Simulation summary

When the reaction HfCpCl3 → Hf(C5H5)Cl2* + Cl* (HfCpCl3 = trichloro(cyclopentadienyl)hafnium) at a full inhibitor layer of (dimethylamino)trimethylsilane (bound by SiMe3(NMe2) → SiC5H14N* + ½ H2; 1.9 per nm²), less one molecule per cell, on bare Ru(0001) (1.57 nm² cell, gas at 10 Pa) is calculated with transition-state theory on optB88-vdW//r²SCAN+rVV10 (remark: not checked against measurements; an unconfirmed saddle; the product can fall back, so it assumes a further step that takes 1 s; with estimated vibrations), the log10 of net reaction events per site per second at 150 °C, disregarding competing reactions is 0.6, the log10 of net reaction events per site per second at 250 °C, disregarding competing reactions is 0.6 and the log10 of net reaction events per site per second at 350 °C, disregarding competing reactions is 0.6. When the reaction Ru(EtCp)2 → C14H17Ru* + H* (by C-H scission, on the surface's metal atoms; Ru(EtCp)2 = bis(ethylcyclopentadienyl)ruthenium) at a full inhibitor layer of thiophene (bound by thiophene → C4H3S* + ½ H2; 3.9 per nm²), less one molecule per cell, on bare TiN(100) (1.78 nm² cell, gas at 10 Pa) is calculated with transition-state theory on optB88-vdW//r²SCAN+rVV10 (remark: not checked against measurements; assumes that the H is carried off; from a constrained structure, not a true saddle; other bonds change too; with estimated vibrations), the log10 of net reaction events per site per second at 150 °C, disregarding competing reactions is -1.1, the log10 of net reaction events per site per second at 250 °C, disregarding competing reactions is -0.5 and the log10 of net reaction events per site per second at 350 °C, disregarding competing reactions is -0.5. We ran transition-state theory on optB88-vdW//r²SCAN+rVV10 on the reaction Ru(tmm)(CO)2* + H2 → Ru(tmm)(CO)2(H2) (which leaves the surface) on AlN(0001), with NH2 on three in four of the top Al atoms and NH3 on the rest, carrying the product of Ru(tmm)(CO)3 → Ru(tmm)(CO)2* + CO (10 Pa gas pressure, 1.00 nm² cell) (remark: not checked against measurements; the polar slab has an unscreened field; the precursor's own reaction is doubtful) and found that its log10 of net reaction events per site per second at 150 °C, disregarding competing reactions is -4.1, its log10 of net reaction events per site per second at 250 °C, disregarding competing reactions is -2.5, its log10 of net reaction events per site per second at 350 °C, disregarding competing reactions is -1.3 and its log10 of net reaction events per site per second at 450 °C, disregarding competing reactions is -0.4. When the reaction ethanedithiol → C2H5S2* + H* (by S-H scission; ethanedithiol = 1,2-ethanedithiol) on OH-terminated amorphous HfO2 (6.7 OH nm⁻²) (10 Pa gas pressure, 1.19 nm² cell) is calculated with transition-state theory on optB88-vdW//r²SCAN+rVV10 (remark: r2SCAN+rVV10 missed its lab check on sticking probabilities; one patch of a glass that a learned potential made; the product can fall back, so it assumes a further step that takes 1 s; with estimated vibrations), the log10 of net reaction events per site per second at 150 °C, disregarding competing reactions is -4.3, the log10 of net reaction events per site per second at 250 °C, disregarding competing reactions is -5.3, the log10 of net reaction events per site per second at 350 °C, disregarding competing reactions is -6.6 and the log10 of net reaction events per site per second at 450 °C, disregarding competing reactions is -7.6. When the reaction O-[C5H13O2Si]* + Ru(EtCp)(dmpd) → O-Ru(EtCp)* + [C5H13O2Si]dmpd (Ru(EtCp)(dmpd) = (2,4-dimethylpentadienyl)(ethylcyclopentadienyl)ruthenium) at a full inhibitor layer of trimethoxy(propyl)silane (bound by Si(nPr)(OMe)3 + H* → SiC5H13O2* + CH4O; 2.8 per nm²) on OH-terminated amorphous SiO2 (4.1 OH nm⁻²) (10 Pa gas pressure, 1.45 nm² cell) is calculated with transition-state theory on optB88-vdW//r²SCAN+rVV10 (remark: not checked against measurements; a structure isn't fully relaxed; from a constrained structure, not a true saddle; one patch of a glass that a learned potential made; the final products' energy is unknown; the slab has a lower form; with estimated vibrations), the log10 of net reaction events per site per second at 150 °C, disregarding competing reactions is -56.8, the log10 of net reaction events per site per second at 250 °C, disregarding competing reactions is -46.2 and the log10 of net reaction events per site per second at 350 °C, disregarding competing reactions is -39.1. When the reaction Mo(NtBu)2(NMe2)2 → Mo(NtBu)(NMe2)2* + NtBu* (Mo(NtBu)2(NMe2)2 = bis(tert-butylimido)bis(dimethylamido)molybdenum) on clean W(110) surface (10 Pa gas pressure, 1.48 nm² cell) is calculated with transition-state theory on optB88-vdW//r²SCAN+rVV10 (remark: r2SCAN+rVV10 missed its lab check on sticking probabilities; other bonds change too; the saddle covers only part of the step; with estimated vibrations), the log10 of net reaction events per site per second at 150 °C, disregarding competing reactions is 4.2, the log10 of net reaction events per site per second at 250 °C, disregarding competing reactions is 4.1, the log10 of net reaction events per site per second at 350 °C, disregarding competing reactions is 4.1 and the log10 of net reaction events per site per second at 450 °C, disregarding competing reactions is 4.0. We ran transition-state theory on r²SCAN+rVV10 on the reaction Ru(tmm)(CO)3 → C7H5O3Ru* + H* (by C-H scission; Ru(tmm)(CO)3 = tricarbonyl(trimethylenemethane)ruthenium) at a full inhibitor layer of ethanol (bound by EtOH → C2H5O* + ½ H2; 4.2 per nm²) on bare Pt(111) (1.67 nm² cell, gas at 10 Pa) (remark: not checked against measurements; assumes that the H is carried off; the reference layer relaxed to a lower form; with estimated vibrations) and found that its log10 of net reaction events per site per second at 150 °C, disregarding competing reactions is -17.0, its log10 of net reaction events per site per second at 250 °C, disregarding competing reactions is -14.2 and its log10 of net reaction events per site per second at 350 °C, disregarding competing reactions is -12.2. When the reaction [C11H19O2]* + Ru(EtCp)2 → EtCp* + [C11H19O2]Ru(EtCp) (Ru(EtCp)2 = bis(ethylcyclopentadienyl)ruthenium) at a full inhibitor layer of 2,2,6,6-tetramethyl-3,5-heptanedione (enol) (bound by Hthd + NH2* → C11H19O2* + NH3; 1.7 per nm²), less one molecule per cell, on amorphous Si3N4 surface with 4.3 NH2 nm⁻² and 4.3 NH nm⁻² (10 Pa gas pressure, 1.16 nm² cell) is calculated with transition-state theory on optB88-vdW//r²SCAN+rVV10 (remark: not checked against measurements; crowded by its periodic images; from a constrained structure, not a true saddle; its edge-sharing tetrahedra may be unusually reactive; one patch of a glass that a learned potential made; the final products' energy is unknown; the reference layer relaxed to a lower form; the slab has a lower form; with estimated vibrations), the log10 of net reaction events per site per second at 150 °C, disregarding competing reactions is -72.9, the log10 of net reaction events per site per second at 250 °C, disregarding competing reactions is -58.6 and the log10 of net reaction events per site per second at 350 °C, disregarding competing reactions is -49.4.